Computed values

Crystal	Space group	Theory	ρλ along the worst axis [×10⁻¹⁶ Ω m²]
tetragonal FeRu3Ga2	P4/mmm	DFT (r2SCAN)	16.3